First-principles data

Formula & Space group & Case & Method & Remark & Result \\
\hline
RhNiCu$_2$ & I-4m2 & - & PBEsol+DMFT & - & largest local d moment surviving at long times in the paramagnet 0.310 μ_B; largest instantaneous d-shell magnetic moment 1.161 μ_B; QP mass enhancement 1.610 \\
CoAlF6 & R-3 & Hg substituting for Al, 1 in 4 & r²SCAN & doubtful: two programs disagree under PBEsol & a-axis length 4.913 Å \\
Hf$_3$Zr$_3$Ti$_2$N$_8$ & Cm & neutral nitrogen-site vacancy (next to 2 Hf, 2 Ti and 2 Zr), relative to the pure elements, supercell of 48 atoms & r2SCAN+SOC & doubtful: it includes the strain energy of another functional's geometry & defect formation energy 3.47 eV \\
Sc$_5$AlN$_6$ & Pmmm & neutral scandium-site vacancy (site 1 of 3), relative to the pure elements, supercell of 48 atoms & r²SCAN & - & defect formation energy 10.09 eV \\
LiPtIn$_2$ & Fm-3m & neutral indium-site vacancy, relative to the pure elements, supercell of 32 atoms & r²SCAN & doubtful & defect formation energy 0.23 eV \\
epsilon-FeSi-type NiSi & - & cobalt dopant on a silicon site, 1/16 substitution & GGA-PBEsol & - & near-Fermi-level density of states (DOS, window half-width ≈ 0.4 eV) 0.361 states/eV per atom \\
Sr$_4$PbSe$_5$ & I4/m & - & LDA & - & theoretical largest gap near E$_F$ 2.091 eV; theoretical E$_{LUMO}$ − E$_{HOMO}$ 2.091 eV \\
LaIr$_2$PdAl$_4$(10-10) surface & R-3m & thickness t = 3.7 Å & HISS & - & workfunction 3.68 eV \\
Hf$_4$Zr$_3$C$_3$N$_4$ & Cm & - & r²SCAN & - & a-axis length 5.641 Å; lattice constant b 3.257 Å; cell length c 18.70 Å \\
BaSrF2 & R-3m & (11-20) surface, 8.8 Å film & r2SCAN+SOC & - & surface energy per unit area 0.40 J/m^2 \\
LaAgOSe & P4/nmm & - & HISS+SOC & - & theoretical E$_{gap}$ 2.46 eV \\
Ru$_2$Co$_5$Ni$_3$ & P3m1 & iron dopant on a cobalt site (next to 9 Co and 3 Ru), x_Fe = 6.67% & r²SCAN & - & near-Fermi-level density of states (DOS, window half-width ≈ 0.4 eV) 0.976 states/eV per atom; electron spin polarization in an energy window around E$_F$ -33.70 %; total magnetization of the cell 35.4 μ_B; largest local spin magnetic moment μ$_{spin}$ 2.881 μ_B \\
Cu$_3$PS$_2$Se$_2$ & Pmn2$_1$ & bismuth dopant on a selenium site (site 1 of 2), 1/8 substitution & ωB97X & doubtful: the run may have ended in a false, metastable or unconverged electronic or spin state & theoretical largest gap near E$_F$ 1.188 eV; theoretical E$_{LUMO}$ − E$_{HOMO}$ 0.000 eV; total magnetization of the cell 0.250 μ_B; largest local spin magnetic moment μ$_{spin}$ 0.097 μ_B \\
MnFe$_2$Cd & P4/mmm & molybdenum dopant on a manganese site, 1/8 substitution & r²SCAN & - & near-Fermi-level density of states (DOS, window half-width ≈ 0.4 eV) 0.752 states/eV per atom; electron spin polarization in an energy window around E$_F$ -56.72 %; total magnetization of the cell 71.74 μ_B; largest local spin magnetic moment μ$_{spin}$ 3.841 μ_B \\
Y$_5$TiN$_6$ & C2/m & - & r²SCAN & - & near-Fermi-level density of states (DOS, window half-width ≈ 0.4 eV) 0.167 states/eV per atom \\
Cu$_6$TaNbSe$_8$ & I-4m2 & - & HSE & - & theoretical largest gap near E$_F$ 2.365 eV; theoretical E$_{LUMO}$ − E$_{HOMO}$ 2.365 eV \\
YZn$_2$Ga(10-10) surface & P6$_3$/mmc & thickness t = 7.4 Å & r2SCAN+D3(BJ)-ATM & - & near-Fermi-level density of states (DOS, window half-width ≈ 0.2 eV) 0.442 states/eV per atom \\
Na$_2$PtS$_2$(010) surface & Immm & thickness t = 6.6 Å & LDA & - & VBM depth below vacuum 4.81 eV \\
NbSiC$_2$(100) surface & Pmn2$_1$ & thickness t = 4.8 Å & HSE & doubtful: it includes the strain energy of another functional's geometry & surface energy per unit area 1.92 J/m^2 \\
Li$_2$SrAg$_2$P$_2$(10-11) surface & R-3m & thickness t = 3.7 Å & rev-vdW-DF2 & - & near-Fermi-level density of states (DOS, window half-width ≈ 0.2 eV) 0.193 states/eV per atom \\
NaBH4 & P42/nmc & (001) surface, 11.6 Å film & WC & - & theoretical E$_{gap}$ 5.89 eV \\
Rh$_3$Ni$_4$(001) surface & I4/mmm & thickness t = 12.2 Å & GGA-PBEsol & - & net magnetic moment μ 0.71 μB per atom \\
Nb$_3$WSi$_2$C$_6$ & P3m1 & gallium dopant on a silicon site (site 1 of 2), 1/6 substitution & r2SCAN+SOC & - & substitution energy 0.37 eV \\
Al2TeSe & P3m1 & Cd substituting for Al (site 2 of 4), 1 in 16 & PBEsol+D3(BJ) & doubtful: the moment doesn't fit the electron count, so bands are partly filled on this k-mesh & total magnetization of the cell 0.522 μ_B; largest local spin magnetic moment μ$_{spin}$ 0.018 μ_B \\
HgSn$_3$SbP & P2$_1$/m & - & r²SCAN & doubtful: it includes the strain energy of another functional's geometry & ΔH$_f$ 0.09 eV atom⁻¹ \\
ZrTeHI & R3m & sheet, 2 layers & rVV10 & - & average electron effective mass 1.29 m0 \\
MgAuZn$_2$(100) surface & I-4m2 & thickness t = 6.1 Å & HSE & doubtful & workfunction 4.02 eV \\
HgPb$_2$Br$_4$ & C2/m & - & LDA & doubtful: it includes the strain energy of another functional's geometry & ΔH$_f$ -0.88 eV atom⁻¹ \\
Ti$_2$Ag & I4/mmm & copper dopant on a titanium site, 1/18 substitution & PET-OMat-S (machine-learned potential) & - & substitution energy 0.69 eV \\
Pd$_6$NiAg & P4/mmm & neutral silver-site vacancy, simulation box of 32 atoms & r²SCAN & - & average outward movement of the atoms coordinating the defect site -0.052 Å; maximum host-atom displacement Δr$_{max}$ 0.074 Å \\
Fe$_2$CoGaC & P2/m & - & r²SCAN & - & a-axis length 3.785 Å; lattice constant b 3.784 Å; cell length c 3.786 Å \\
BeGaAlSe$_4$ & I-4 & lead dopant on an aluminum site, 1/8 substitution & GGA-PBEsol & doubtful: the moment doesn't fit the electron count, so bands are partly filled on this k-mesh & total magnetization of the cell 0.750 μ_B; largest local spin magnetic moment μ$_{spin}$ 0.083 μ_B \\